Compound  Case  Theory  Remark  Result
dissociation AlH$_2$(Me-amd)* → AlH$_2$* + Me-amd* on the Co(0001) surface  Me-amd: N,N'-dimethylacetamidinate  harmonic transition-state theory on r2SCAN+rVV10//rev-vdW-DF2  the same calculation in rev-vdW-DF2 missed its lab check on barriers; its magnetic state may differ from rev-vdW-DF2's; only an estimate, as no saddle converged; a reactant or product has no intact minimum; further bonds break past the saddle  log₁₀ of the forward rate constant k$_f$ (s⁻¹) at 200 °C -1.5; log₁₀ of the forward rate constant k$_f$ (s⁻¹) at 300 °C 1.1; log₁₀ of the forward rate constant k$_f$ (s⁻¹) at 400 °C 2.9; log10 of the reactive sticking probability at 300 °C 0.0
reaction MoH2Cp2* → MoH2(cyclo[CCHCHCHCH])(Cp)* + H* on Mo/Si-terminated tetragonal MoSi2(110)  -  rev-vdW-DF2  this method puts whole depositions too far uphill; an adsorbate's ring lies on the surface, and has nearly left its metal  ΔE$_r$ (each adsorbed species calculated separately) -0.80 eV
Pt_4 cluster on a 1T-PtSe$_2$ monolayer  lowest form found, unreacted with the surface  HSE06+D3(BJ)//r2SCAN+rVV10  the same calculation in r2SCAN+rVV10 missed its lab check; rests on an intact structure that is metastable against reacting with the surface  E$_b$ = [n E$_{adatom}$/slab − E$_{cluster}$/slab − (n − 1) E$_{slab}$]/n 0.86 eV; per-atom atomisation energy of the adsorbed cluster into gas-phase atoms, leaving the clean slab 3.77 eV; splitting energy into 2-atom + 2-atom adsorbed clusters 2.03 eV
amorphous oxide of In and Zn in the atomic ratio 2:1  Zn atom (bonded to 4 O; 2.42 Å from the defect) at interstitial H (charge +1; as a hydroxyl; nearest metals Zn at 2.3 Å, Zn at 2.4 Å, In at 2.7 Å, Zn at 2.9 Å and In at 2.9 Å)  DFT-r2SCAN  such values missed their lab check; a learned potential made the glass  ⁶⁷Zn quadrupolar coupling constant C_Q 31.9 MHz; EFG asymmetry parameter η 0.30
NH$_3$* + F* → NH$_2$* + HF* on Rh(111) (11.9 F/nm² precoverage)  1.01 nm² cell  rev-vdW-DF2  this method missed its lab check on clean surfaces' barriers; the barrier may be too high, as the path starts above the reactants' lowest state; the saddle has no imaginary mode on a rigid slab; it binds differently on the clean surface  change in apparent activation energy relative to the clean surface, both measured from the gas phase 1.00 eV
amorphous In-Ga-Zn-O (In:Ga:Zn = 2:1:1)  nearest metal to an H on metal at interstitial H (charge -1)  HSE06 ΔSCF on r2SCAN geometries  not checked against measurements; a learned potential made the glass; without the cell's charged background, about 0.2 eV higher per unit of positive charge; some sites aren't minima in HSE06; some sites include a lasting rearrangement of the glass; most sites probably have a lower form  average In 3d binding energy shift for 14 sites occupied by In, with respect to the In average in the defect-free film -0.21 eV; min. ΔBE(In 3d) (14 In sites, vs. mean In BE of the defect-free film) -0.57 eV; maximum ΔE$_B$(In 3d) over 14 In-occupied sites, referenced to the mean for In in the defect-free film 0.28 eV; site-averaged indium 3d core-electron binding energy shift (ΔCEBE) for the 3 sites bonded to 4 oxygen and 1 hydrogen atoms, relative to the indium mean in the defect-free film -0.33 eV; site-averaged indium 3d core-electron binding energy shift (ΔCEBE) for the 10 sites bonded to 5 oxygen and 1 hydrogen atoms, relative to the indium mean in the defect-free film -0.21 eV
amorphous In-Ga-Zn-O (In:Ga:Zn = 1:3:6)  Zn atom (bonded to 4 O; 2.89 Å from the defect) at an O vacancy with one H 4.2 Å away (charge -1; as H on metal; the missing O was bonded to 1 Ga and 3 Zn; the metals nearest to the vacant site are Zn at 1.4 Å, Zn at 1.4 Å, Zn at 1.6 Å, Zn at 3.4 Å and Zn at 3.4 Å)  HSE06 on r2SCAN geometries  such values missed their lab check; a learned potential made the glass; metals trap two of the electrons, and in HSE06 such forms are almost never as stable as charge +1; the sign means little, as η is near 1  ⁶⁷Zn quadrupolar coupling constant C_Q 36.2 MHz
HCO* → CO* + H* step on Al-terminated D0₂₃-ZrAl$_3$(110)  -  r2SCAN+rVV10//rev-vdW-DF2  not checked against measurements  ΔE$_r$ (each adsorbed species calculated separately) 0.31 eV